transition-state theory on r2SCAN+rVV10 gives the reaction Ga-O + NH3 → Ga-NH2 + H-O of one molecule with one Ga-O bond in Ga$_{2}$O$_{3}$ glass (attack on the Ga of an GaO4 unit at one 1.78 Å bond chosen for a low saddle point, leaving O shared by 2 Ga with a bridging angle of 140°) (remark: not checked against measurements; a learned potential made the glass; other bonds change too; the attacked bond doesn't fully break; no tunnelling or back reaction) a log10(A/s⁻¹) at 25 °C (ZPE term included in A) of 15.3, a log10(A/s⁻¹) at 400 °C (ZPE term included in A) of 14.1 and a log10(A/s⁻¹) at 900 °C (ZPE term included in A) of 13.7. transition-state theory on r2SCAN+rVV10 gives the reaction Ge-Se + H2 → Ge-H + H-Se of one molecule with one Ge-Se bond in GeSe glass (one site chosen for a low TS energy: bond length 2.48 Å, Ge under attack bound to 2 Se and 2 Ge, departing Se bound to 2 Ge, ∠Ge–Se–Ge = 86°) (remark: not checked against measurements; a learned potential made the glass; no tunnelling or back reaction) a log10(A/s⁻¹) at 25 °C (ZPE term included in A) of 12.4, a log10 rate coefficient (s⁻¹, molecule already at the bond, 400 °C) of 5.3, a base-10 logarithm of the per-bond reaction rate in s⁻¹ under equilibrium with the gas phase (p = 1 bar, T = 400 °C) of -0.4, a log10(A/s⁻¹) at 400 °C (ZPE term included in A) of 12.1, a log10 rate coefficient (s⁻¹, molecule already at the bond, 900 °C) of 8.1 and a base-10 logarithm of the per-bond reaction rate in s⁻¹ under equilibrium with the gas phase (p = 1 bar, T = 900 °C) of 2.8. transition-state theory on r2SCAN+rVV10 predicts that the reaction Si-O + H2S → Si-SH + H-O of one molecule with one Si-O bond in organosilicate glass (SiCOH) in porous form (methyl:Si = 2:3, cell formula Si$_{27}$C$_{18}$O$_{45}$H$_{54}$) (single typical site: bond length 1.61 Å, Si under attack with 4 O neighbors, departing O with 2 Si neighbors and a bond angle of 149°) (remark: not checked against measurements; the glass is a bond-switching model; rough, as the saddle's unstable mode wasn't resolved; no tunnelling or back reaction) has a log10(A/s⁻¹) at 900 °C (ZPE term included in A) of 10.7. transition-state theory on r2SCAN+rVV10 gives the reaction Si-CH3 + HBr → Si-Br + CH4 of one molecule with one Si-CH3 bond in amorphous SiC:H with a hydrogen content of 42 at.% (simulation cell Si$_{40}$C$_{44}$H$_{60}$) (a single bond of length 1.88 Å selected for low TS energy, target Si bound to 4 C, departing C bound to 3 H plus 1 Si at 106°, 108° and 120° from the bond) (remark: not checked against measurements; the glass is a bond-switching model; no tunnelling or back reaction) a log10(A/s⁻¹) at 25 °C (ZPE term included in A) of 13.6, a log10 rate coefficient (s⁻¹, molecule already at the bond, 400 °C) of 8.0, a base-10 logarithm of the per-bond reaction rate in s⁻¹ under equilibrium with the gas phase (p = 1 bar, T = 400 °C) of -4.9, a log10(A/s⁻¹) at 400 °C (ZPE term included in A) of 13.2, a log10 rate coefficient (s⁻¹, molecule already at the bond, 900 °C) of 10.1 and a base-10 logarithm of the per-bond reaction rate in s⁻¹ under equilibrium with the gas phase (p = 1 bar, T = 900 °C) of -0.6.